Simulation summary

- YSrSi (I4/mmm, no. 139): r²SCAN enthalpy of formation -0.5 eV per atom